First-principles data

## Ta4N5 (I4/m), Bi(Ta), chemical potentials bounded by the elemental phases or spontaneous vacancy formation, competing compounds not considered
r2SCAN meta-GGA results
remark: not checked against measurements
solution energy of Bi under Ta-rich conditions, relative to bulk Bi: 7.74 eV
solution energy of Bi under N-rich conditions, relative to bulk Bi: 5.78 eV

## divanadium nitride (P-31m), Ge(V)
r2SCAN meta-GGA results
remark: not checked against measurements
Ge impurity formation energy, referenced to bulk Ge and bulk V: 3.69 eV

## extra La atom in borosilicate glass with four B to 15 Si, defect charge +2, E_F at mid-gap, mean over cells (lowest-energy site in each)
HSE06 on r²SCAN geometries results
remark: not checked against measurements; the glass is a bond-switching model
formation energy with μ_La set to the energy of an isolated La atom: -4.50 eV

## Ni3Si (Pm-3m), interstitial Cr
r2SCAN meta-GGA results
remark: not checked against measurements; it pushes an atom of Ni off its site
solution energy of Cr relative to bulk Cr: 4.23 eV

## interstitial P in amorphous Ta50C25N25, seeded in the largest open-volume sites and relaxed, site-averaged
r2SCAN meta-GGA results
remark: not checked against measurements; a learned potential made the glass; the glass settled further at some sites
solution energy referenced to bulk P: 0.39 eV

## vanadium nitride (P-6m2), Mo(V)
optB86b-vdW on r²SCAN geometries results
remark: not checked against measurements
Mo impurity formation energy, referenced to bulk Mo and bulk V: 1.19 eV

## molybdenum phosphide (P-6m2), Mn(Mo)
PBEsol on r²SCAN geometries results
remark: not checked against measurements
Mn impurity formation energy, referenced to bulk Mn and bulk Mo: 0.96 eV

## vanadium aluminum carbide (P6_3/mmc), Ca(V)
r2SCAN meta-GGA results
remark: not checked against measurements
Ca impurity formation energy, referenced to bulk Ca and bulk V: 3.58 eV

## Al3Ru2 (I4/mmm), Sb(Ru)
RPBE on r²SCAN geometries results
remark: not checked against measurements
Sb impurity formation energy, referenced to bulk Sb and bulk Ru: 3.16 eV

## interstitial Ni in amorphous In2O3, defect charge +2, E_F at mid-gap, mean over cells (lowest-energy site in each)
r2SCAN meta-GGA results
remark: not checked against measurements; a learned potential made the glass; charge or spin leaves the guest in some cells; an electronic state is unsure
solution energy referenced to bulk Ni: -1.86 eV
formation energy with μ_Ni set to the energy of an isolated Ni atom: -6.45 eV

## zirconium disilicide (Cmcm), Sn(Si), lowest-energy inequivalent site
optB86b-vdW on r²SCAN geometries results
remark: not checked against measurements
Sn impurity formation energy, referenced to bulk Sn and bulk Si: 0.67 eV

## W (Pm-3n), Bi on W's site, the lowest of the inequivalent sites
r2SCAN meta-GGA results
remark: not checked against measurements
solution energy of Bi relative to bulk Bi: 3.79 eV

## niobium (Im-3m), B(i), B at the most stable site, with 6 Nb neighbors, α-rhombohedral boron reference
PBEsol on rescaled r²SCAN geometries results
remark: the same calculation in r2SCAN missed its lab check on heats of solution
solution energy without ZPE correction: 0.16 eV

## scandium trialuminide (Pm-3m), K(Al)
optB86b-vdW on r²SCAN geometries results
remark: not checked against measurements
K impurity formation energy, referenced to bulk K and bulk Al: 3.93 eV

## interstitial La in amorphous Y2Si2O7, defect charge +3, E_F at mid-gap, mean over cells (lowest-energy site in each)
r²SCAN+rVV10 on r²SCAN geometries results
remark: not checked against measurements; a learned potential made the glass
solution energy referenced to bulk La: -4.62 eV
formation energy with μ_La set to the energy of an isolated La atom: -8.84 eV

## NbAl3 (I4/mmm), Sn on Nb's site
PBEsol on r²SCAN geometries results
remark: not checked against measurements
Sn impurity formation energy, referenced to bulk Sn and bulk Nb: 4.41 eV

## pentatitanium trisilicide (P6_3/mcm), Cr(Si)
optB86b-vdW on r²SCAN geometries results
remark: not checked against measurements
Cr impurity formation energy, referenced to bulk Cr and bulk Si: 3.00 eV

## an extra V atom in amorphous Si3N4, charge +1, Fermi level at mid-gap, mean over cells' lowest sites
PBEsol on r²SCAN geometries results
remark: not checked against measurements; a learned potential made the glass; the guest binds to a flaw of the glass in some cells; this method may prefer other sites
solution energy referenced to bulk V: 1.28 eV
formation energy with μ_V set to the energy of an isolated V atom: -4.70 eV